At the RPBE//r2SCAN+rVV10 level, the reaction Al(PMe3)* + 3 F* → Al vacancy + AlF3(PMe3)(g) at a top Al atom (originally bonded to 5 F) on alpha-AlF3 (01-12), 5-fold coordinated site (1.92 nm² cell) (remark: not checked against measurements) shows a desorption energy of the volatile etch product of 2.79 eV.